{"formula": "In4Ga3AlN8", "sg": "Pm", "case": "Sn substituting for Ga (site 3 of 3), 1 in 6", "xc": "DFT (PBE)", "length of lattice vector a [angstrom]": 8.088, "b [angstrom]": 3.395, "lattice constant c [angstrom]": 8.162, "average distance from the dopant site to its 4 nearest neighbors [angstrom]": 2.116, "lattice volume change on a per-atom basis [%]": 2.584}
{"formula": "tetragonal Fe3Co", "sg": "P4/mmm", "xc": "DFT (PBEsol)", "length of lattice vector a [angstrom]": 3.967, "lattice constant c [angstrom]": 2.789}
{"formula": "SrZrO3", "sg": "Pnma", "case": "Na substituting for Sr, 25% Na", "xc": "DFT (PBE)", "length of lattice vector a [angstrom]": 5.873, "b [angstrom]": 8.266, "lattice constant c [angstrom]": 5.817, "average distance from the dopant site to its 8 nearest neighbors [angstrom]": 2.820, "lattice volume change on a per-atom basis [%]": -0.349}
{"formula": "ZnHgSTe", "sg": "R3m", "xc": "DFT (PBE)", "length of lattice vector a [angstrom]": 4.309, "lattice constant c [angstrom]": 20.91}